| formula | case | theory | electron affinity [eV] |
|---|---|---|---|
| AsSbSeTe2 | two-dimensional crystal | DFT-PBEsol | 4.23 |